## SiI₂N(CH₃)₂ adsorbate on the Si termination of hexagonal MoSi₂(101̄1)
rev-vdW-DF2 results
longest Si-I bond length in the adsorbate: 2.71 Å